Calculated properties

We ran PBE on the (0001) face of D024 Ni<sub>3</sub>Ti (6.2 Å film) and found that its electron work function is 4.9 eV.
When a neutral N<sub>i</sub> center in Al<sub>3</sub>Ga<sub>3</sub>N<sub>5</sub>P [P3m1] (36-atom cell) is calculated with PBEsol, the density of states within about 0.4 eV of the Fermi energy is 0.079 states/eV per atom.
When a neutral Cd vacancy in Cd4Te3Se [P-43m] (32-atom cell) is calculated with PBEsol, the average displacement of first-nearest-neighbor atoms away from the defect site is -0.281 angstrom and the maximum displacement of a host atom from its unrelaxed position is 0.333 angstrom.
When the (110) face of AgNaO [F-43m] (4.0 Å film) is calculated with r2SCAN (remark: doubtful: it includes the strain energy of another functional's geometry), the surface energy γ is 0.5 J m-2.